Computed values

Boltzmann equation in r2SCAN predicts that Tl4CdZn5Te8 (C2) (temperature: 300) has an average κL at 300 K (BTE, r2SCAN) of 0.44 W/(m K), a smallest principal value of the lattice thermal conductivity tensor at 300 K from the Boltzmann transport equation with r²SCAN of 0.41 W/(m K), a ratio of κL in the most conductive direction to that in the least conductive at 300 K (Boltzmann transport, r²SCAN) of 1.24, a mean fractional phonon linewidth ⟨Γ/ω⟩ at T = 300 K from r²SCAN of 5.3 % and a relative coherence contribution to the lattice thermal conductivity at 300 K (r2SCAN) of 33 %.

DFT-r2SCAN gives tetragonal Tb-Co-In compound TbCoIn5 (#123) a shear modulus μ of 42 GPa and a Young modulus of 106 GPa.

PBEsol, with independent particles gives hexagonal yttrium nickel arsenide YNiAs (#194) (gap: HSE06, wavelength: 365, period: 100, width: 30, height: 150) a film n at 365 nm of 2.87 and a film extinction coefficient at 365 nm of 1.70.

DFT-r2SCAN predicts that cubic Zn4Be3Ge3O13 (#218) has an atomic volume of 11.5 Å³ per atom.